Simulation summary

Pd1 Pt3 Y4 (Pm, #6), (012) surface, top layer 2 Pt, then 2 Y
functional: r2SCAN
vacuum work function: 3.40 eV

Ba1 Cu8 P4 (I4/m, #87), (350) surface, top layer 2 Cu (out of BaCu$_{4}$), then 2 P (out of Cu$_{2}$P$_{2}$), 2 Cu (out of Cu$_{2}$P$_{2}$), 2 Cu (out of BaCu$_{4}$) and Cu$_{2}$P$_{2}$
functional: r2SCAN
vacuum work function: 4.58 eV

Y4MgZn3 (Pmmm), (011) surface, ending in YMg over YZn
functional: r2SCAN
vacuum work function: 3.06 eV

BaAuAs (P63/mmc), (0001) surface, ending in half a plane of Ba over AuAs
functional: r2SCAN+rVV10
vacuum work function: 1.60 eV

Al1 Ba6 Zn1 (I4/mmm, #139), (101) surface, top layer Ba, then Ba and Al
functional: r2SCAN
vacuum work function: 2.40 eV

Ca3 Zn1 (Cmcm, #63), (001) surface, top layer Ca, then CaZn
functional: r2SCAN
vacuum work function: 2.69 eV

C1 Lu3 Sn1 (Pm$\bar{3}$m, #221), (100) surface, top layer Lu$_{2}$C, then LuSn
functional: r2SCAN
vacuum work function: 3.49 eV

Au2 La5 (C2/c, #15), (100) surface, top layer a half-occupied layer of La, then La and Au
functional: r2SCAN
vacuum work function: 2.87 eV

Co1 Ga5 Tm1 (P4/mmm, #123), (100) surface, top layer a half-occupied layer of Ga, then TmCoGa$_{2}$
functional: r2SCAN
vacuum work function: 4.45 eV

Ga3 Mg9 Sr1 (C2/m, #12), (010) surface, top layer SrMgGa, then 2 Mg
functional: r2SCAN
vacuum work function: 3.01 eV

Sr5Al9 (R-3m), (0001) surface, ending in Al over Sr
functional: r2SCAN
vacuum work function: 3.18 eV

Ag1 Si1 Y1 (P$\bar{6}$2m, #189), (10$\bar{1}$0) surface, top layer Ag1 Si1 Y1, then Ag
functional: r2SCAN
vacuum work function: 3.42 eV

Pt1 Rh1 Sr1 (Imma, #74), (001) surface, top layer 2 Pt, then Sr
functional: r2SCAN
vacuum work function: 4.07 eV

In1 La2 Pd2 (P4/mbm, #127), (100) surface, top layer Pd, then La
functional: r2SCAN
vacuum work function: 3.35 eV

Ag1 La5 Zn4 (P4/mmm, #123), (100) surface, top layer AgZn$_{4}$, then 5 La
functional: r2SCAN
vacuum work function: 4.01 eV

Mn1 Pd5 S1 (P4/mmm, #123), (101) surface, top layer Pd, then Pd and Pd
functional: r2SCAN
vacuum work function: 4.41 eV

Nb11 Ta1 (Immm, #71), (001) surface, top layer 4 Nb, then TaNb$_{3}$
functional: r2SCAN
vacuum work function: 3.55 eV

beta-brass (CuZn) (Pm-3m), (100) surface, ending in half a plane of Zn over Cu
functional: r2SCAN
vacuum work function: 4.22 eV

Pd1 Si2 Y1 (Pnma, #62), (100) surface, top layer Y, then Si
functional: r2SCAN
vacuum work function: 3.72 eV

Ca3YTi4O12 (Pm), (010) surface, ending in Ca2O2 over 2 O
functional: r2SCAN
vacuum work function: 1.09 eV

B3 Co7 Dy2 (P6/mmm, #191), (10$\bar{1}$1) surface, top layer CoB, then 3 Co
functional: r2SCAN
vacuum work function: 4.17 eV

MnFeCo2 (P4/mmm), (101) surface, ending in Fe over Co
functional: r2SCAN
vacuum work function: 4.26 eV

Ca1 Co2 Si2 (I4/mmm, #139), (001) surface, top layer Ca, then Si
functional: r2SCAN
vacuum work function: 2.78 eV

europium aluminium borate (C2, #5), (001) surface, top layer O, then O and Al
functional: r2SCAN
vacuum work function: 6.76 eV